Compound	Space group	Theory	Average distance d_avg from Se to the 4 nearest atoms [Å]
Ba2Cu2CoO2SeS	Cmmm	GGA-PBEsol	2.466